Calculations on the protolytic elimination of HCl from SiHCl(OH)2 + H2O to form SiH(OH)3 in the gas phase with transition-state theory with Eckart tunneling on ωB97M-V//ωB97X-D3(BJ) (remark: this method missed its lab check on rates) yield a log10 of the rate constant in cm³ molecule⁻¹ s⁻¹ (100 °C, high-pressure limit) of -22.7, a log10 of the rate constant in cm³ molecule⁻¹ s⁻¹ (200 °C, high-pressure limit) of -21.0, a log10 of the rate constant in cm³ molecule⁻¹ s⁻¹ (300 °C, high-pressure limit) of -19.8 and a log10 of the rate constant in cm³ molecule⁻¹ s⁻¹ (400 °C, high-pressure limit) of -18.9.
With transition-state theory with Eckart tunneling on ωB97M-V//ωB97X-D3(BJ), we obtain for the gas-phase insertion pathway from MoOCl3 + SiF2 to MoO(SiClF2)Cl2 (remark: this method missed its lab check on rates; in ωB97M-V at 300 °C it's limited by collisions, so only an upper bound; overstated, as the saddle lies below the reactants; may be far slower at low pressure) a log10 of the rate constant in cm³ molecule⁻¹ s⁻¹ (100 °C, high-pressure limit) of -9.5, a log10 of the rate constant in cm³ molecule⁻¹ s⁻¹ (200 °C, high-pressure limit) of -9.5, a log10 of the rate constant in cm³ molecule⁻¹ s⁻¹ (300 °C, high-pressure limit) of -9.4 and a log10 of the rate constant in cm³ molecule⁻¹ s⁻¹ (400 °C, high-pressure limit) of -9.4.